Compound, Space group, Case, Functional, Calculated VBM–CBM gap [eV], observed
Co2ZrHfAs2, No. 115, -, DFT-r2SCAN, 1.4, -
PtCaBaO3, No. 12, -, DFT (LDA), 0.5, -
GaKO2, No. 164, -, DFT (LDA), 3.3, -
wurtzite ZnO, P63mc, +1.5% shear strain between [1-100] and [11-20], BLYP, 1.0, "unstrained ZnO (wurtzite, P63mc): band gap = 3.2 eV"
GaTlAg2SSe3, No. 1, -, DFT-HSE06, 0.8, -
Al3VNb2, No. 12, -, DFT-PBEsol, 0.0, -
Sr4SnTe5, I4/mmm, -, DFT-r2SCAN, 1.1, -
K2GeBr4, No. 12, in the K2SnBr4 lattice, DFT-HSE06, 3.1, -